When orthorhombic strontium magnesium germanide (SrMg5Ge2) [Immm, #71] (anion: Ge) is calculated with r2SCAN, the energy change on hydrolysis to give GeH4 is -2.39 eV per H₂O.